According to r2SCAN+rVV10, Ti(OiPr)4 adsorbed on bare Pd(111) (coverage 0.61 per nm², intact) has a shortest bond from adsorbate O to surface Pd of 2.23 Å, a largest change in Ti-O bond length on adsorption of 0.056 Å, a largest change in C-O bond length on adsorption of 0.025 Å and a largest change in C-H bond length on adsorption of 0.017 Å.